DFT results

crystal  system  functional  remark  result
gaseous CrF4  -  ωB97M-V//PBE0-D3(BJ)  -  ground-state spin multiplicity 3
non-crystalline SiO2 with 4.1 surface OH groups per square nanometer  reaction O-H* + Hf(OtBu)4 → O-Hf(OtBu)3* + tBuOH (Hf(OtBu)4 = tetrakis(tert-butoxo)hafnium) at a full inhibitor layer of (dimethylamino)trimethylsilane (bound by SiMe3(NMe2) + H* → SiC3H9* + C2H7N; 2.8 per nm²), 1.45 nm² cell  optB88-vdW//r2SCAN+rVV10  not checked against measurements; one patch of a glass that a learned potential made; the slab has a lower form  energy of the separated products relative to the separated reactants 0.77 eV
O at an interstitial site in amorphous In-Zn oxide (In:Zn = 1:5 at. ratio)  charge -2, as an oxide ion, with O bonded to Zn at 2.12 Å, Zn at 2.15 Å, In at 2.15 Å, In at 2.18 Å, Zn at 2.20 Å  r²SCAN  a learned potential made the glass; in a larger cell the conduction band may take its electrons  highest harmonic frequency from a partial Hessian of the defect atoms only 496 cm^-1; net atomic charge of that O from Bader analysis -1.32 e
surface step Ti(CH3)Cl3* + H* → TiCl3* + CH4* on the N/Ti-terminated (100) face of TiN  -  rev-vdW-DF2  this method puts whole depositions too far uphill  reaction energy with each species adsorbed separately -0.04 eV
Al(CH3CH(CH2)CH3)(hfac) adsorbed on Al-terminated θ-CuAl2(001)  hfac: hexafluoroacetylacetonate  rev-vdW-DF2  this method missed its lab check  ΔE_form, energy zero set by solid Al and CH4, H2O, HF and H2 gases 8.00 eV
the gas-phase dissociative ionization e⁻ + SiMe3(NC4H8) → SiMe3⁺ + NC4H8 + 2 e⁻  ligand: pyrrolidino  B2GP-PLYP-D3(BJ)//ωB97X-D3(BJ)  not checked against measurements  0 K thermochemical threshold energy 10.21 eV
amorphous InGaZnO4 cooled from the melt at 3 K/ps  Ga atom (bonded to 4 O at 1.80 to 1.89 Å), defect-free, quenched sample 8  LAK on r2SCAN geometries  such values missed their lab check; a learned potential made the glass; the sign means little, as η is near 1  ⁷¹Ga C_Q -14.7 MHz
surface-bound MoOBr3 on silicon-terminated Mo3Si(110)  -  rev-vdW-DF2  this method missed its lab check; some starts fell apart, so it may be short-lived  adsorption energy (negative values indicate binding) -3.60 eV; ΔEf [Mo(s), HBr(g), H2O(g), H2(g) reference] -4.29 eV